crystal, symmetry, system, functional, remark, result
vitreous ZrSiO4, -, "reaction Zr-O + H2O → Zr-OH + H-O of one molecule with one Zr-O bond, at one representative 2.23 Å Zr–O bond, attacked Zr coordinated by 7 O, leaving O by 4 Zr at 97°, 109° and 140° to that bond", rev-vdW-DF2 on r²SCAN+rVV10 geometries, "barely checked against measurements; a learned potential made the glass; other bonds change too; probably about 0.2 eV too low, to judge by coupled cluster on molecules; the search is unsure in glasses with a metal; the attacked bond doesn't fully break", energy of the transition state with respect to the separated reactants (free molecule and glass) 1.12 eV
the aqueous cleavage of the Y-O bond of Y(OH)2(H2O)-OSi(OH)3 (a cluster model of a silicate of Y) by H3PO4, -, "3 further explicit waters, etchant at 1 mol/L, a path on which the metal first binds the new group", B3LYP-D4/C-PCM, "this method missed its lab check; rough, as its top isn't a saddle; the metal has fewer neighbors than in many solids, so may react far more easily than its film; the metal may hold too few waters; ωB97M-V's barriers on metals are below measured ones; forms with a further bridge, which can be much lower, were left out", free energy rise between the two structures that determine the ωB97M-V barrier (25 °C) 27.1 kJ/mol
AlN, -, "substitutional antimony on the aluminum site, -2 charge state, excluding phonon scattering by free carriers, isotropic average", r²SCAN + T-matrix and Boltzmann transport, this method missed its lab check on dopants that give free carriers; the defect's scattering is probably a little low, κ_L at 300 K with 1 × 10¹⁷ defects/cm³ 341 W/mK; κ_lat(300 K) at a defect concentration of 1×10¹⁸ cm⁻³ 316 W/mK; lattice thermal conductivity (LTC) with 1 × 10^19 defects/cm^3 at T = 300 K 216 W/mK; phonon thermal conductivity at 300 K and a defect density of 1 × 10²⁰ cm⁻³ 81.5 W/mK
"α-cristobalite SiO2(101) with 4.9 single silanols per nm², after adsorbing 0.6 HF per nm²", -, 1.63 nm² cell, r²SCAN+rVV10, -, "vacuum level offset between the modified and unmodified surfaces (modified minus unmodified), referenced to the bulk-like region of the slab 0.16 eV"
CoSi2, "Fm-3m, cubic", "randomly placed Si vacancies, 18% of Si sites, equivalent to 12.1 per 100 total lattice sites", r²SCAN on PBEsol geometries, "the lattice partly rebuilt itself on relaxing; a cell changed shape, which a film might not allow; not fully relaxed", Fermi-level DOS per atom 0.34 states/(eV atom)
dissociation of SiHOCH(CH2N(CH3)2)(CH3)* into dmap* and SiH* on Ni/Si-terminated NiSi(111), -, dmap: 1-dimethylamino-2-propoxide, rev-vdW-DF2, "the saddle has no imaginary mode on a rigid slab; the barrier may be too low, as DFT didn't follow the whole path", length of the breaking O-Si bond in the transition state 2.15 Å; Bader charge on the adsorbate in the transition state (net) -0.52 e; zero-point vibrational energy correction to the forward reaction barrier -0.02 eV
the gas-phase dissociative electron attachment e⁻ + TaCl2(OEt) → TaCl(OEt)⁻ + Cl, -, -, CCSD(T)//ωB97X-D3(BJ), not checked against measurements; a ground state's spin is unsure, 0 K thermochemical threshold energy 3.83 eV
gas-phase reaction MoO2(NEt2)2 → MoO2(NEt2) + NEt2, -, -, PBE0-D3(BJ), -, length of the Mo-N bond to the dissociating ligand before dissociation 1.930 Å; total WMBO to the leaving ligand 0.93; relaxed force constant of the breaking bond 375 N/m; q_Bader(leaving ligand) in the reactant -0.37 e; non-ZPE-corrected dissociation energy to fragments in their unrelaxed geometries 367 kJ/mol